amorphous InGaZnO4 generated with a cooling rate of 270 K/ps, In atom (with a share of the trapped electrons; neighbours O at 2.15, 2.20, 2.20 and 2.24 Å; nearest metal Zn at 2.83 Å; 1.75 Å from the defect) at an O vacancy (charge 0; the missing O was bonded to 1 In and 2 Zn; nearest metals Zn at 1.4 Å, In at 1.7 Å, Zn at 1.8 Å, In at 3.2 Å and Zn at 3.5 Å)
functional: r2SCAN
remark: a learned potential made the glass; the structure isn't a minimum in HSE06
gain of s electrons in the atom's sphere (relative to the same atom without the defect): 0.08

In-Ga-Zn oxide (amorphous, 1:1:4 metal atomic ratio), Zn atom (with a share of the trapped electrons; neighbours O at 2.00, 2.01 and 2.03 Å; nearest metal Zn at 2.58 Å; 3.85 Å from the defect) at interstitial H (charge -1; as a hydroxyl; nearest metals Zn at 2.5 Å, In at 2.5 Å, Zn at 2.6 Å, Zn at 2.6 Å and In at 2.7 Å)
functional: r2SCAN
remark: a learned potential made the glass; it may ionize in a larger cell; metals trap two of the electrons, and in HSE06 such forms are almost never as stable as charge +1; includes a lasting rearrangement of the glass
gain of s electrons in the atom's sphere (relative to the same atom without the defect): 0.08

amorphous In-Ga-Zn oxide (In:Ga:Zn = 2:1:2), Ga atom (with a share of the trapped electrons; neighbours O at 1.86, 1.93 and 1.96 Å; nearest metal In at 2.70 Å; 1.8 Å from the defect) at an O vacancy (charge 0; the missing O was bonded to 3 In and 1 Ga; nearest metals Ga at 1.8 Å, In at 2.0 Å, In at 2.4 Å, In at 2.5 Å and Ga at 3.5 Å)
functional: r2SCAN
remark: a learned potential made the glass
gain of s electrons in the atom's sphere (relative to the same atom without the defect): 0.13

amorphous In-Ga-Zn oxide (In:Ga:Zn = 3:1:2), In atom (with a share of the trapped electrons; neighbours O at 2.15, 2.22 and 2.49 Å; nearest metal Zn at 2.96 Å; 3.93 Å from the defect) at interstitial H (charge -1; as a hydroxyl; nearest metals Zn at 2.4 Å, Zn at 2.4 Å, Zn at 2.6 Å, In at 2.6 Å and In at 2.7 Å)
functional: r2SCAN
remark: a learned potential made the glass; it may ionize in a larger cell; metals trap two of the electrons, and in HSE06 such forms are almost never as stable as charge +1
gain of s electrons in the atom's sphere (relative to the same atom without the defect): 0.31

amorphous In-Zn oxide (In:Zn = 1:1), Zn atom (with a share of the trapped electrons; neighbours O at 1.96, 2.07 and 2.09 Å; nearest metal In at 2.61 Å; 3.09 Å from the defect) at interstitial H (charge -1; as a hydroxyl; nearest metals In at 2.7 Å, In at 2.7 Å, In at 2.9 Å, In at 3.1 Å and Zn at 3.1 Å)
functional: r2SCAN
remark: a learned potential made the glass; it may ionize in a larger cell; metals trap two of the electrons, and in HSE06 such forms are almost never as stable as charge +1; includes a lasting rearrangement of the glass
gain of s electrons in the atom's sphere (relative to the same atom without the defect): 0.06

a-InZnO (In:Zn = 1:5), Zn atom (with a share of the trapped electrons; neighbours O at 2.00, 2.00 and 2.04 Å; nearest metal Zn at 2.56 Å; 1.87 Å from the defect) at an O vacancy (charge 0; the missing O was bonded to 4 Zn; nearest metals Zn at 1.7 Å, Zn at 1.9 Å, Zn at 2.1 Å, Zn at 2.8 Å and Zn at 2.9 Å)
functional: r2SCAN
remark: a learned potential made the glass; it may ionize in a larger cell
gain of s electrons in the atom's sphere (relative to the same atom without the defect): 0.06

amorphous Ga2O3, Ga atom (with a share of the trapped electrons; neighbours O at 1.99, 2.02, 2.13 and 2.26 Å; nearest metal Ga at 2.45 Å; 1.45 Å from the defect) at an O vacancy (charge 0; the missing O was bonded to 3 Ga; nearest metals Ga at 1.4 Å, Ga at 1.5 Å, Ga at 2.3 Å, Ga at 3.2 Å and Ga at 3.6 Å)
functional: r2SCAN
remark: a learned potential made the glass
gain of s electrons in the atom's sphere (relative to the same atom without the defect): 0.17

amorphous In-Zn oxide (In:Zn = 2:1), In atom (with a share of the trapped electrons; neighbours O at 2.14, 2.26, 2.27 and 2.40 Å; nearest metal In at 2.94 Å; 3.17 Å from the defect) at interstitial H (charge -1; as a hydroxyl; nearest metals In at 2.6 Å, Zn at 2.7 Å, In at 2.7 Å, In at 2.7 Å and Zn at 2.8 Å)
functional: r2SCAN
remark: a learned potential made the glass; it may ionize in a larger cell; metals trap two of the electrons, and in HSE06 such forms are almost never as stable as charge +1
gain of s electrons in the atom's sphere (relative to the same atom without the defect): 0.16

In-Ga-Zn oxide (amorphous, 1:3:6 metal atomic ratio), Ga atom (with a share of the trapped electrons; neighbours O at 1.82, 1.87 and 1.93 Å; nearest metal Ga at 2.34 Å; 4.9 Å from the defect) at interstitial H (charge -1; as a hydroxyl; nearest metals Ga at 2.4 Å, Zn at 2.5 Å, Zn at 2.6 Å, Zn at 2.7 Å and Ga at 2.9 Å)
functional: r2SCAN
remark: a learned potential made the glass; metals trap two of the electrons, and in HSE06 such forms are almost never as stable as charge +1; includes a lasting rearrangement of the glass
gain of s electrons in the atom's sphere (relative to the same atom without the defect): 0.07

a-GaZnO (Ga:Zn = 1:1), Ga atom (with a share of the trapped electrons; neighbours O at 1.82, 1.87 and 1.99 Å; nearest metal Zn at 2.62 Å; 1.5 Å from the defect) at an O vacancy holding one H (charge -1; as H on metal; the missing O was bonded to 1 Ga and 3 Zn; nearest metals Ga at 1.5 Å, Zn at 1.7 Å, Zn at 1.8 Å, Zn at 2.0 Å and Ga at 3.3 Å)
functional: r2SCAN
remark: a learned potential made the glass; metals trap two of the electrons, and in HSE06 such forms are almost never as stable as charge +1
gain of s electrons in the atom's sphere (relative to the same atom without the defect): 0.09

In-Ga-Zn oxide (amorphous, 2:2:1 metal atomic ratio), In atom (with a share of the trapped electrons; neighbours O at 2.12, 2.16, 2.23, 2.29 and 2.41 Å; nearest metal In at 2.87 Å; 3.69 Å from the defect) at interstitial H (charge -1; as a hydroxyl; nearest metals Ga at 2.6 Å, In at 2.6 Å, Ga at 2.6 Å, In at 2.7 Å and Ga at 3.1 Å)
functional: r2SCAN
remark: a learned potential made the glass; it may ionize in a larger cell; metals trap two of the electrons, and in HSE06 such forms are almost never as stable as charge +1
gain of s electrons in the atom's sphere (relative to the same atom without the defect): 0.07

In-Ga-Zn oxide (amorphous, 1:3:2 metal atomic ratio), Ga atom (with a share of the trapped electrons; neighbours O at 1.84, 1.96 and 2.03 Å; nearest metal Zn at 2.53 Å; 1.61 Å from the defect) at an O vacancy (charge 0; the missing O was bonded to 1 In, 1 Ga and 1 Zn; nearest metals Zn at 1.5 Å, Ga at 1.6 Å, In at 2.5 Å, Ga at 3.1 Å and Ga at 3.1 Å)
functional: r2SCAN
remark: a learned potential made the glass
gain of s electrons in the atom's sphere (relative to the same atom without the defect): 0.13

In-Ga-Zn oxide (amorphous, 1:1:2 metal atomic ratio), In atom (with a share of the trapped electrons; neighbours O at 2.20, 2.24, 2.27 and 2.33 Å; nearest metal Zn at 2.77 Å; 1.72 Å from the defect) at an O vacancy (charge 0; the missing O was bonded to 2 In and 2 Zn; nearest metals Zn at 1.7 Å, In at 1.7 Å, In at 2.3 Å, Zn at 3.0 Å and Ga at 3.5 Å)
functional: r2SCAN
remark: a learned potential made the glass; the structure isn't a minimum in HSE06
gain of s electrons in the atom's sphere (relative to the same atom without the defect): 0.14

In-Ga-Zn oxide (amorphous, 2:1:3 metal atomic ratio), In atom (with a share of the trapped electrons; neighbours O at 2.13, 2.14 and 2.25 Å; nearest metal In at 2.82 Å; 4.56 Å from the defect) at interstitial H (charge -1; as a hydroxyl; nearest metals Zn at 2.4 Å, Ga at 2.5 Å, In at 2.7 Å, In at 2.7 Å and In at 2.7 Å)
functional: r2SCAN
remark: a learned potential made the glass; metals trap two of the electrons, and in HSE06 such forms are almost never as stable as charge +1; includes a lasting rearrangement of the glass
gain of s electrons in the atom's sphere (relative to the same atom without the defect): 0.13

In-Ga-Zn oxide (amorphous, 4:2:3 metal atomic ratio), In atom (with a share of the trapped electrons; neighbours O at 2.11, 2.13, 2.21 and 2.25 Å; nearest metal Zn at 2.74 Å; 2.8 Å from the defect) at interstitial H (charge -1; as a hydroxyl; nearest metals Zn at 2.3 Å, Ga at 2.5 Å, Zn at 2.6 Å, In at 2.8 Å and Zn at 2.9 Å)
functional: r2SCAN
remark: a learned potential made the glass; it may ionize in a larger cell; metals trap two of the electrons, and in HSE06 such forms are almost never as stable as charge +1; includes a lasting rearrangement of the glass
gain of s electrons in the atom's sphere (relative to the same atom without the defect): 0.07

amorphous In-Ga oxide (In:Ga = 1:1), Ga atom (with a share of the trapped electrons; neighbours O at 1.86, 1.88 and 1.97 Å; nearest metal Ga at 2.58 Å; 1.53 Å from the defect) at an O vacancy (charge 0; the missing O was bonded to 1 In and 2 Ga; nearest metals Ga at 1.5 Å, Ga at 1.6 Å, In at 2.3 Å, In at 3.5 Å and Ga at 3.6 Å)
functional: r2SCAN
remark: a learned potential made the glass; includes a lasting rearrangement of the glass
gain of s electrons in the atom's sphere (relative to the same atom without the defect): 0.08

In-Ga-Zn oxide (amorphous, 1:4:1 metal atomic ratio), Ga atom (with a share of the trapped electrons; neighbours O at 1.91, 1.94, 2.10 and 2.25 Å; nearest metal Ga at 2.96 Å; 1.5 Å from the defect) at an O vacancy (charge 0; the missing O was bonded to 3 Ga; nearest metals Ga at 1.5 Å, Ga at 1.7 Å, Ga at 2.3 Å, Ga at 3.1 Å and Zn at 3.1 Å)
functional: r2SCAN
remark: a learned potential made the glass
gain of s electrons in the atom's sphere (relative to the same atom without the defect): 0.11

In-Ga-Zn oxide (amorphous, 1:2:1 metal atomic ratio), In atom (with a share of the trapped electrons; neighbours O at 2.12, 2.14, 2.22, 2.31 and 2.52 Å; nearest metal Ga at 2.60 Å; 4.31 Å from the defect) at interstitial H (charge -1; as a hydroxyl; nearest metals Ga at 2.4 Å, In at 2.5 Å, Ga at 2.8 Å, Ga at 2.9 Å and In at 3.0 Å)
functional: r2SCAN
remark: a learned potential made the glass; it may ionize in a larger cell; metals trap two of the electrons, and in HSE06 such forms are almost never as stable as charge +1; includes a lasting rearrangement of the glass
gain of s electrons in the atom's sphere (relative to the same atom without the defect): 0.08

a-InGaO (In:Ga = 1:2), In atom (with a share of the trapped electrons; neighbours O at 2.10, 2.14, 2.39 and 2.49 Å; nearest metal Ga at 2.75 Å; 1.9 Å from the defect) at an O vacancy (charge 0; the missing O was bonded to 2 In and 1 Ga; nearest metals Ga at 1.6 Å, In at 1.9 Å, In at 2.4 Å, Ga at 3.0 Å and Ga at 3.4 Å)
functional: r2SCAN
remark: a learned potential made the glass
gain of s electrons in the atom's sphere (relative to the same atom without the defect): 0.10

amorphous In-Ga-Zn oxide (In:Ga:Zn = 10:1:1), In atom (with a share of the trapped electrons; neighbours O at 2.12, 2.18, 2.31 and 2.33 Å; nearest metal In at 3.03 Å; 3.92 Å from the defect) at interstitial H (charge -1; as a hydroxyl; nearest metals In at 2.6 Å, In at 2.6 Å, In at 2.8 Å, In at 2.9 Å and In at 3.0 Å)
functional: r2SCAN
remark: a learned potential made the glass; it may ionize in a larger cell; metals trap two of the electrons, and in HSE06 such forms are almost never as stable as charge +1; includes a lasting rearrangement of the glass
gain of s electrons in the atom's sphere (relative to the same atom without the defect): 0.14

In-Ga-Zn oxide (amorphous, 3:1:1 metal atomic ratio), In atom (with a share of the trapped electrons; neighbours O at 2.10, 2.16, 2.16, 2.18 and 2.52 Å; nearest metal Ga at 3.19 Å; 2.14 Å from the defect) at an O vacancy (charge 0; the missing O was bonded to 3 In and 1 Ga; nearest metals In at 2.1 Å, In at 2.1 Å, Ga at 2.2 Å, In at 2.4 Å and In at 2.6 Å)
functional: r2SCAN
remark: a learned potential made the glass; it may ionize in a larger cell
gain of s electrons in the atom's sphere (relative to the same atom without the defect): 0.06

amorphous form of In2O3, In atom (with a share of the trapped electrons; neighbours O at 2.10, 2.12, 2.18 and 2.30 Å; nearest metal In at 2.87 Å; 5.38 Å from the defect) at interstitial H (charge -1; as a hydroxyl; nearest metals In at 2.6 Å, In at 2.7 Å, In at 3.0 Å, In at 3.1 Å and In at 3.2 Å)
functional: r2SCAN
remark: a learned potential made the glass; it may ionize in a larger cell; metals trap two of the electrons, and in HSE06 such forms are almost never as stable as charge +1; includes a lasting rearrangement of the glass
gain of s electrons in the atom's sphere (relative to the same atom without the defect): 0.07

a-InZnO (In:Zn = 1:3), In atom (with a share of the trapped electrons; neighbours O at 2.20, 2.21, 2.23, 2.26 and 2.39 Å; nearest metal Zn at 2.88 Å; 1.75 Å from the defect) at an O vacancy (charge 0; the missing O was bonded to 2 In and 2 Zn; nearest metals In at 1.7 Å, Zn at 2.3 Å, In at 2.5 Å, Zn at 2.6 Å and Zn at 3.1 Å)
functional: r2SCAN
remark: a learned potential made the glass; it may ionize in a larger cell; includes a lasting rearrangement of the glass
gain of s electrons in the atom's sphere (relative to the same atom without the defect): 0.12

amorphous In-Ga oxide (In:Ga = 3:1), Ga atom (with a share of the trapped electrons; neighbours O at 1.85, 1.87 and 1.97 Å; nearest metal Ga at 2.97 Å; 1.62 Å from the defect) at an O vacancy (charge 0; the missing O was bonded to 2 In and 1 Ga; nearest metals Ga at 1.6 Å, In at 2.0 Å, In at 2.2 Å, Ga at 3.0 Å and In at 3.5 Å)
functional: r2SCAN
remark: a learned potential made the glass
gain of s electrons in the atom's sphere (relative to the same atom without the defect): 0.08

In-Ga-Zn oxide (amorphous, 5:1:3 metal atomic ratio), In atom (with a share of the trapped electrons; neighbours O at 2.16, 2.21, 2.33, 2.34 and 2.46 Å; nearest metal In at 2.84 Å; 3.48 Å from the defect) at interstitial H (charge -1; as a hydroxyl; nearest metals Zn at 2.5 Å, Zn at 2.6 Å, Zn at 2.6 Å, In at 2.9 Å and In at 2.9 Å)
functional: r2SCAN
remark: a learned potential made the glass; metals trap two of the electrons, and in HSE06 such forms are almost never as stable as charge +1; includes a lasting rearrangement of the glass
gain of s electrons in the atom's sphere (relative to the same atom without the defect): 0.11